DFT results

Pd8Ga2Ge [Immm] was studied in r²SCAN, where its interband ε2 (0.5 eV) equals 62, its interband ε2 (0.75 eV) equals 48, its interband ε2 (1 eV) equals 37, its interband ε2 (1.25 eV) equals 30, its interband ε2 (1.5 eV) equals 26 and its interband ε2 (2 eV) equals 20.

Li2TaVSe4 [P-6m2] was studied in r²SCAN, where its mean Bader charge (Li) equals 0.89 e, its mean Bader charge (Ta) equals 1.45 e, its mean Bader charge (V) equals 1.33 e and its mean Bader charge (Se) equals -1.14 e.

BaLa5Se6 [C2/m] was studied in r2SCAN+rVV10, where its states at the Fermi level equals 0.54 per eV per atom.

ordered Ba0.5Sr0.5Zn [P4/mmm] was studied in r²SCAN, where its interband ε2 (0.5 eV) equals 54, its interband ε2 (0.75 eV) equals 38, its interband ε2 (1 eV) equals 29, its interband ε2 (1.25 eV) equals 18, its interband ε2 (1.5 eV) equals 14 and its interband ε2 (2 eV) equals 11.